[transition-state theory on HSE06-D3(BJ)//r2SCAN+rVV10] otherwise H-covered Si(110), reaction GeH3C4H9(g) → GeH2C4H9* + H* (dissociative adsorption) at two bonded surface atoms (bare Si and bare Si), 1.25 nm² cell (remark: r2SCAN+rVV10 missed its lab check on barriers): log10 of the rate constant in s⁻¹ from the adsorbed state at 400 °C = 9.1, log10 of the rate constant in s⁻¹ from the adsorbed state at 600 °C = 10.0, log10 of the rate constant in s⁻¹ from the adsorbed state at 800 °C = 10.5, log10 of the rate constant in s⁻¹ from the adsorbed state at 1000 °C = 10.9